Calculated properties

rev-vdW-DF2 run on TiBr2(ads) on Al3Ti(110) with Al termination finished: Bader net charge Q_ads = -0.37 e, ΔΦ upon adsorption (1 adsorbate per 1.4 nm²) = 0.14 eV, ω_max of the adsorbate (harmonic) = 300 cm^-1
r2SCAN+rVV10 run on CH3 adsorbed on fluorinated α-Al2O3(0001), with 15.3 bridging F per nm², coverage 0.73 per nm², intact finished: sum of the net atomic Bader charges over the adsorbate = 0.02 e, adsorption-induced change in vacuum level, ΔE_vac = -0.02 eV, magnitude of the net Hirshfeld spin moment on the adsorbate = 0.95 μB
r2SCAN+rVV10 run on Si(OEt)4 adsorbed on hydroxylated bixbyite Y2O3(111), with 3.1 bridging OH per nm², coverage 0.52 per nm², intact finished: sum of the net atomic Bader charges over the adsorbate = -0.07 e, adsorption-induced change in vacuum level, ΔE_vac = 0.06 eV
rev-vdW-DF2 run on adsorbed MoO(HCl)(NH2) on β-phase Mo2N(001) with a mixed Mo–N termination (remark: some starts fell apart, so it may be short-lived) finished: Bader net charge Q_ads = -0.56 e, ΔΦ upon adsorption (1 adsorbate per 1.08 nm²) = -0.60 eV, ω_max of the adsorbate (harmonic) = 3383 cm^-1
rev-vdW-DF2 run on adsorbed RhF2 on Al/Rh-terminated RhAl(110) finished: Bader net charge Q_ads = -1.26 e, ΔΦ upon adsorption (1 adsorbate per 1.01 nm²) = 0.01 eV, ω_max of the adsorbate (harmonic) = 441 cm^-1
rev-vdW-DF2 run on MoOCl3(ads) on Si-terminated t-MoSi2(112) (O precoverage = 12.1 nm⁻²), surface cell area 1.24 nm² (remark: the surface itself rearranges; it may split as it lands; the layer has a lower arrangement that the search missed; may include a further rebuilding of the surface) finished: Bader net charge Q_ads = -0.14 e, change in work function due to adsorption = -0.23 eV, ω_max of the adsorbate (harmonic) = 1000 cm^-1
r2SCAN+rVV10 run on CF4 on bare low-quartz SiO2(0001) with siloxane bridges, intact molecule, surface coverage 0.70 nm^-2 finished: sum of the net atomic Bader charges over the adsorbate = -0.01 e, adsorption-induced change in vacuum level, ΔE_vac = 0.00 eV
r2SCAN+rVV10 run on HCl adsorbed on bare InP(110), coverage 0.68 per nm², intact (remark: at best metastable, as a reacted form is lower in r2SCAN+rVV10) finished: sum of the net atomic Bader charges over the adsorbate = 0.02 e, adsorption-induced change in vacuum level, ΔE_vac = -0.28 eV